- vapor-phase conversion of ZrF<sub>4</sub> to Zr((CH<sub>3</sub>)<sub>3</sub>CNH)F<sub>3</sub> by protonolysis with (CH<sub>3</sub>)<sub>3</sub>CNH<sub>2</sub> (byproduct HF): collision-limit rate theory on PW6B95-D3(BJ)//ωB97X-D3(BJ) (remark: the same calculation in ωB97M-V missed its lab check on rates; no saddle was found, and the real rate may be far lower) log10 rate constant (upper bound, cm3 molecule-1 s-1, 100 °C, high-P limit) -23.3, log10 rate constant (upper bound, cm3 molecule-1 s-1, 200 °C, high-P limit) -20.5, log10 rate constant (upper bound, cm3 molecule-1 s-1, 300 °C, high-P limit) -18.7, log10 rate constant (upper bound, cm3 molecule-1 s-1, 400 °C, high-P limit) -17.5
- MoCl<sub>5</sub> + In(CH<sub>3</sub>)<sub>3</sub> → Mo(CH<sub>3</sub>)Cl<sub>4</sub> + In(CH<sub>3</sub>)<sub>2</sub>Cl (gas-phase ligand exchange): collision theory for hard spheres 5 Å across (remark: not checked against measurements; no saddle was found, and the real rate may be far lower) log10 rate constant (upper bound, cm3 molecule-1 s-1, 100 °C, high-P limit) -9.7, log10 rate constant (upper bound, cm3 molecule-1 s-1, 200 °C, high-P limit) -9.6, log10 rate constant (upper bound, cm3 molecule-1 s-1, 300 °C, high-P limit) -9.6, log10 rate constant (upper bound, cm3 molecule-1 s-1, 400 °C, high-P limit) -9.5